formula	space group	system	theory	result
Cd4ZnO5	R3m	at 8 GPa	AK13	median energy of the optical transitions 6.257 eV
CuFe6Ni7	P4/mmm	at 1.5 GPa	EAM (force field)	volume 11.2 Å³/atom
CoRhPt4	Cmmm	-	PBEsol	volume 14.1 Å³/atom
Pb5Ge3O8	I4mm, tetragonal	-	TASK	electron effective mass 0.39 m_e
Lu3ZnN	P4/mmm, tetragonal	-	SevenNet-0 (machine-learned potential)	formation energy -0.82 eV/atom
Mo8Ni	I4/mmm, tetragonal	-	r2SCAN	formation energy 0.12 eV/atom
La3LuSc2O9	P3m1, trigonal	under biaxial strain of -3% in the (0001) plane, other dimensions fixed	HSE06	electron effective mass 1.59 m_e
WC-type RuB	-	ε_[11-20] = +0.8%, uniaxial	optB88-vdW	volume 10.3 Å³/atom
BaAgCuSb2	P4/nmm, tetragonal	-	r2SCAN+rVV10+SOC	formation energy -0.59 eV/atom
Ca6AlSnO2	Fm-3m, cubic	under biaxial strain of +3% in the (001) plane	SCAN	density of states within about 0.2 eV of the Fermi level 0.384 states/eV per atom
Fe2PtMn2Ni2	C2/m	-	PBEsol	mean distance from the Mn site to its 12 nearest neighbours 2.574 Å
TaFePt2	I4/mmm, tetragonal	↑↑↓	LDA	magnetic moment 0.16 μB/atom
Ti3Cu2Al	P4/mmm, tetragonal	-	PBEsol	density of states within about 0.2 eV of the Fermi level 1.012 states/eV per atom; shear modulus (Hill average) 55.12 GPa; Young's modulus (Hill average) 145.4 GPa; elastic constant C11 166.7 GPa; elastic constant C12 107.5 GPa; elastic constant C13 118.0 GPa
RbMgBiCl6	P312	at 3 GPa	LDA	theoretical smallest direct gap 3.661 eV
Ti3Mo	Immm, orthorhombic	-	RPA@r2SCAN	formation energy -0.01 eV/atom
Hg2Sn2S3Te	P4mm	-	PBEsol	density of states within about 0.2 eV of the Fermi level 0.342 states/eV per atom